Simulation summary

1. AlFe (Pm3̄m), under [111] uniaxial tensile stress: RPBE (remark: not checked against measurements; in r2SCAN an instability sets in before the peak) ε_eng at peak tensile stress 25 %
2. GeTe (R3m), polar rhombohedral phase, uniaxial tensile stress along [101̄1̄], lateral stresses relaxed: RPBE (remark: not checked against measurements; the functionals may not fail in the same way) ε_eng at peak tensile stress 7.5 %
3. NaCl (Fm3̄m), under [111] uniaxial tensile stress: RPBE (remark: not checked against measurements; in r2SCAN an instability sets in before the peak) ε_eng at peak tensile stress 47.5 %
4. LiF (Fm3̄m), under [100] uniaxial tensile stress: GGA-PBEsol (remark: not checked against measurements; in r2SCAN an instability sets in before the peak) ε_eng at peak tensile stress 17.5 %
5. Ga2O3 (R-3c), corundum-type structure, in tension along [10-10], other stresses relaxed: GGA-PBEsol (remark: not checked against measurements) ε_eng at peak tensile stress 10 %
6. RuSi (Pm3̄m), under [210] uniaxial tensile stress: r²SCAN (remark: not checked against measurements; in r2SCAN an instability sets in before the peak) ε_eng at peak tensile stress 20 %
7. WC (P6̄m2), WC-type phase, stretched in the [0001] direction under uniaxial stress conditions: GGA-PBEsol (remark: not checked against measurements; in r2SCAN an instability sets in before the peak) ε_eng at peak tensile stress 30 %
8. GaN (F4̄3m), under [110] uniaxial tensile stress: RPBE (remark: not checked against measurements) ε_eng at peak tensile stress 27.5 %
9. Mo₂C (Pbcn), ζ-Fe₂N-type structure (a < c < b), uniaxial tension along [010], other stresses relaxed: r²SCAN (remark: not checked against measurements; the functionals may not fail in the same way; in r2SCAN an instability sets in before the peak) ε_eng at peak tensile stress 17.5 %
10. CdS (P6₃mc), wurtzite phase, under uniaxial tensile stress in the [21̄1̄0] direction: r²SCAN (remark: not checked against measurements) ε_eng at peak tensile stress 19.1 %
11. Ti2AlN (P63/mmc), MAX-phase structure, in tension along [10-10], other stresses relaxed: r²SCAN (remark: not checked against measurements) ε_eng at peak tensile stress 22.5 %
12. CdTe (F4̄3m), under [210] uniaxial tensile stress: RPBE (remark: not checked against measurements) ε_eng at peak tensile stress 27.5 %